Calculated properties

hydroxylated rutile SnO₂ (110) surface with terminal and bridging OH densities of 4.7 and 4.7 nm⁻² respectively, reaction O-H* + O-InMe2* → (O)2InMe* + CH4 (later ligand exchange; following O-H* + InMe3 → O-InMe2* + CH4; the grafted In is bonded to one O and one OH of the surface), slab model with a 1.29 nm² lateral cell
functional: r2SCAN+rVV10
remark: sensitive to the slab's thickness
In–O distance for the bond formed in the reaction, in the product: 2.30 Å

Co (P6₃/mmc), Cr_Co at a basal <a>-type edge dislocation, b = 1/3⟨11-20⟩, ξ ∥ ⟨1-100⟩, gliding on (0001), periodic images of the defect 8.7 Å apart along the line
functional: RPBE
Cr nearest-neighbour distance at the dislocation core: 2.47 Å
q_Löwdin(Cr) at the dislocation core: 0.28 e
Hirshfeld-projected atomic moment of chromium at the dislocation core: 2.65 Bohr magnetons
distance of the lowest-energy site from the dislocation core centre: 4.3 Å
percentage excess in Voronoi volume at its preferred site in the pristine core: 6.7 %

self-trapped holes (a peroxide at charge +2) in amorphous In-Ga-Zn oxide (In:Ga:Zn = 3:1:1)
functional: DFT (r2SCAN)
remark: a learned potential made the glass; not checked against measurements, and a related check on crystals missed
standard deviation of the (+2/0) charge transition level across sites at the top of the valence band: 0.15 eV
standard deviation of the (+2/0) charge transition level above the VBM, across sites at the top of the valence band: 0.08 eV

an adlayer of chd on Ru/Si-terminated CsCl-type RuSi(110), 1.7 nm² cell, chd: 1,3-cyclohexadiene
functional: rev-vdW-DF2
surface work function at 2.4 adsorbates/nm²: 3.60 eV
average QTAIM (Bader) charge per adsorbate at 2.4 nm⁻²: -0.43 e

the gas-phase dissociative ionization e⁻ + GeCl2(NEtMe) → GeCl(NEtMe)⁺ + Cl + 2 e⁻
functional: ωB97M-V//ωB97X-D3(BJ)
remark: not checked against measurements
thermochemical threshold at 0 K: 10.19 eV

AlN(101̄0) surface with every top-layer Al capped by one NH₂ and every top-layer N capped by one H, reaction N-AlEt2* + NH3 + NH3 → N-AlEt(NH2)* + C2H6 + NH3 (co-reactant's ligand exchange; following N-H* + AlEt3 → N-AlEt2* + C2H6; the grafted Al is bonded to one N and one NH2 of the surface), slab model with a 0.93 nm² lateral cell
functional: HSE06-D3(BJ)//r2SCAN+rVV10
remark: not checked against measurements
coadsorption energy Eco-ads of both molecules before they react, negative if bound: -0.86 eV
E_rxn (separated products vs. separated reactants): -0.63 eV
overall reaction energy at the best site found, separated reactants to separated products: -1.24 eV
reaction energy from separated reactants to adsorbed products, before desorption: -1.44 eV
E_des (both gaseous products together): 0.82 eV

gas-phase reaction BH2(NEt2) → BH + HNEt2
functional: PBE0-D3(BJ)
absolute value of the TS imaginary frequency: 1364 cm-1
d(B-H) of the breaking bond in the transition state: 1.467 Å
d(B-N) of the breaking bond in the transition state: 1.515 Å
N···H separation in the TS structure for the nascent bond: 1.174 Å

gas-phase electron-impact dissociative ionization e + MoF₃Cl₃ → MoF₂Cl₃⁺ + F + 2e
functional: ωB97M-V//ωB97X-D3(BJ)
remark: not checked against measurements
thermochemical threshold at 0 K: 12.33 eV

clean (1̄11) face of ZrO₂ in the monoclinic phase, surface O atom (bonded to 3 Zr, and to Hf of the adsorbate; 0.5 Å below the adsorbate-free surface's top heavy atom) beside the adsorbed product of the step Hf(NEtMe)4 → Hf(NEtMe)3* + NEtMe*, coverage = 0.75/nm2
functional: r2SCAN on r2SCAN+rVV10 geometries
remark: the product may have lower forms
net Bader charge of the oxygen atom in the ground state: -1.37 e
Bader charge on core-ionised O, counting the hole's positive charge: -0.84 e

In-Ga-Zn oxide (amorphous, 4:2:3 metal atomic ratio), O atom (bonded to 2 In, 1 Ga and 1 Zn at 1.96 to 2.14 Å), no defects, quench #6
functional: HSE06 on r2SCAN geometries
remark: such values missed their lab check; a learned potential made the glass
C_Q(¹⁷O): 1.94 MHz

gas-phase reaction MoF6 + cyclo[NHSiH2NHSiH2] → Mo(NHSiH2NHSiH2F)F5, second reactant: a molecular model of a silazane ring of two Si; surface modeled: silicon nitride
functional: ωB97X-D3(BJ)
Mo···F distance for the cleaved bond in the product: 5.99 Å
Mayer bond order between the formerly bonded Mo and F atoms in the product: 0.00
Mo-N distance in the product (new bond): 1.89 Å
Mo-N Mayer BO (bond formed, product): 1.32
Si-F distance in the product (new bond): 1.60 Å
Si-F Mayer BO (bond formed, product): 1.10

Sr(C₂H₄O₇P₂)(H₂O)₅²⁻ (aq), distorted square antiprismatic, singlet, ligand bound by 1 alcohol OH and 2 phosphoryl O, protonated at coordinated alcohol O; ligand, in any protonation state: 1-hydroxyethane-1,1-diphosphonate
functional: ωB97M-V/SMD//B3LYP-D4 with no outer waters
net atomic charge of strontium from intrinsic atomic orbitals: 1.77 e
intrinsic atomic orbital charge on the 1-hydroxyethane-1,1-diphosphonate ligand: -3.72 e
average intrinsic atomic orbital (IAO) charge per coordinated water molecule: -0.01 e
most positive H atomic charge (IAO): 0.424 e